Computed values

According to r²SCAN with HSE06 band edges, a P-on-N substitution (PN) in lithium cyanamide (No. 139) (in the growth that favours it most) has a midgap formation energy of 2.21 eV.
According to r²SCAN with HSE06 band edges, an interstitial H atom (H_i) in matlockite-type strontium fluorochloride (No. 129) (in the growth that favours it most) has a midgap formation energy of 2.52 eV.
At the r²SCAN with HSE06 band edges level, a native Se interstitial (Se_i) in YCuSe2 (No. 12) (in the growth that favours it most) (remark: further charges may be stable) shows a midgap formation energy of 2.35 eV.
At the r²SCAN+rVV10 with HSE06 band edges level, an Al-on-Sn substitution (AlSn) in Cd2Sn2SbP3 (No. 5) (in the growth that favours it most) shows a midgap formation energy of 0.60 eV.